Computed values

OFR2 predicts that Heusler LiNi₂Ge in No. 225 has a density of states within about 0.4 eV of the Fermi level of 0.594 states/eV per atom.

HSE06+D3(BJ) gives a neutral Se-on-S antisite defect (site 1 of 3) in triclinic ordered HfS₀.₇₅Se₀.₇₅Te₀.₅ in No. 1 (24-atom cell) a density of states within about 0.4 eV of the Fermi level of 0.111 states/eV per atom.

HISS predicts that the (110) tetragonal Zr₂NbPd surface in No. 123 (7.1 Å film) has a density of states within about 0.2 eV of the Fermi level of 0.961 states/eV per atom.

DFT (PBEsol) predicts that O substituting for F in Hg3S2F2 in I213 (6.25% O) has a net spin moment of the cell of 1 μB and a largest spin moment on one atom of 0.425 μB.

PET-OMat-S (machine-learned potential) predicts that monoclinic MnCo₄Ni₈ in No. 12 has a formation energy of 0.0 eV/atom.

optB88-vdW predicts that monoclinic Ag₂BiF₈ in No. 12 has a calculated band gap of 0.0 eV.

PET-MAD-S 1.6+D3(BJ) (machine-learned potential) gives tetragonal ordered Mg₀.₂₅Hg₀.₂₅Zn₀.₅Se in No. 82 a volume of 25 Å³/atom.

r2SCAN meta-GGA predicts that Ga replacing Ge in hexagonal Bi₂Ge₃O₉ in No. 176 (1 in 6) (remark: doubtful) has a net spin moment of the cell of 0.437 μB and a largest spin moment on one atom of 0.047 μB.

HISS predicts that L10 NbIr has a density of states within about 0.2 eV of the Fermi level of 0.641 states/eV per atom and a mean Fermi velocity of 7.485 10⁵ m/s.

r2SCAN meta-GGA predicts that rhombohedral ordered Cd₀.₈Zn₀.₂O in No. 160 has a formation energy of -1.2 eV/atom.

PET-OMat-S (machine-learned potential) predicts that Hg substituting for In in InGaSb2 in C222 (1 in 8) has a substitution energy of 0.2 eV.

r2SCAN+SOC predicts that tetragonal MgSc₃Ir₂ in No. 123 has a density of states within about 0.2 eV of the Fermi level of 0.386 states/eV per atom.

r2SCAN meta-GGA predicts that a neutral Ti-on-Ge antisite defect in orthorhombic ZrTi₂GeO₈ in No. 35 (48-atom cell) has a mean outward shift of the defect site's first shell of neighbours of 0.052 Å and a largest shift of a host atom of 0.130 Å.

r2SCAN meta-GGA gives tetragonal MgY₂Au in No. 123 a formation energy of -0.5 eV/atom.

MACE-MPA-0 (machine-learned potential) predicts that orthorhombic ScAgTe₂O₈ in No. 65 has a volume of 13 Å³/atom.

vdW-DF2 predicts that TiWMo2Se4Te4 in Cm has a volume of 27 Å³/atom.

HSEsol predicts that the (112̄0) rhombohedral Ca₄Ag₂ZnGa surface in No. 166 (12.8 Å film) has a calculated band gap of 0.0 eV.

r2SCAN meta-GGA gives In replacing Hg in rhombohedral MnHgTe₂ in No. 166 (1 in 7) (remark: doubtful: it relaxed to a cell whose proportions differ from the given one's by over 8%) a density of states within about 0.4 eV of the Fermi level of 0.443 states/eV per atom, a spin polarisation near the Fermi level of 31.04 %, a net spin moment of the cell of 27.03 μB and a largest spin moment on one atom of 4.171 μB.

r2SCAN meta-GGA gives a neutral Cu monovacancy (next to 6 Au, 4 Cu and 2 Pt) in monoclinic PtAu₂Cu₃ in No. 12 (36-atom cell, from the pure elements) a formation energy of 0.7 eV.

DFT (PBEsol) predicts that orthorhombic Y₂Pd₃AgAl₄ in No. 21 has a density of states within about 0.4 eV of the Fermi level of 0.601 states/eV per atom.

DFT-LDA predicts that the (100) orthorhombic CdSe surface in No. 59 (10.8 Å film) (remark: doubtful: it includes the strain energy of another functional's geometry) has a surface energy of 0.4 J/m2.

r2SCAN+SOC gives MoPd2 in Cmcm a density of states within about 0.2 eV of the Fermi level of 0.531 states/eV per atom.

r2SCAN meta-GGA gives a neutral Ru vacancy in TaMn4Ru in F-43m (24-atom cell) (remark: doubtful: the average over energy may be far from the value at the Fermi level itself, and can even change the other way) a density of states within about 0.4 eV of the Fermi level of 1.200 states/eV per atom.

DFT (PBEsol) predicts that a neutral Ga-on-P antisite defect (next to 4 Ga) in trigonal InGa₂Al₃P₆ in No. 156 (48-atom cell, from the pure elements) (remark: doubtful) has a formation energy of 2.2 eV.

HISS gives tetragonal Y₃Pd₂Ga in No. 123 a calculated band gap of 0.0 eV.

HSE12s predicts that a neutral In monovacancy (site 1 of 5) in monoclinic In₅N₂As₂Sb in No. 8 (30-atom cell) has a density of states within about 0.4 eV of the Fermi level of 0.231 states/eV per atom.

HSEsol predicts that orthorhombic Zn₃In₂Ge₃N₈ in No. 35 has a density of states within about 0.4 eV of the Fermi level of 0.020 states/eV per atom.

HSE06 hybrid DFT predicts that P replacing O (site 2 of 3) in monoclinic BaSrPtO₃ in No. 12 (1 in 18) (remark: doubtful: the cell isn't fully relaxed) has a calculated widest gap near the Fermi level of 1.028 eV, a calculated gap between filled and empty levels of 1.028 eV, a net spin moment of the cell of 1 μB and a largest spin moment on one atom of 0.335 μB.

HSE06 hybrid DFT predicts that the (110) cubic NbRhCoGa surface in No. 216 (8.6 Å film) has a calculated band gap of 0.0 eV.

PET-MAD-S 1.6 (machine-learned potential) predicts that a neutral Nb-on-Cr antisite defect in cubic Nb₃Cr in No. 225 (32-atom cell, Nb-rich) has a formation energy of 0.2 eV.

r2SCAN meta-GGA gives neutral Cu in an interstitial position in monoclinic ordered PbS₀.₄Se₀.₆ in No. 12 (30-atom cell) a largest shift of a host atom of 0.302 Å.

DFT-LDA gives a neutral As-on-Se antisite defect (site 1 of 2) in orthorhombic Sc₅AsSe₄ in No. 71 (30-atom cell, from the pure elements) (remark: doubtful: it includes the strain energy of another functional's geometry) a formation energy of 0.4 eV.